Simulation summary

* orthorhombic AlGaSbBi in I2_12_12_1: HSE06 ΔEf -0.14 eV atom⁻¹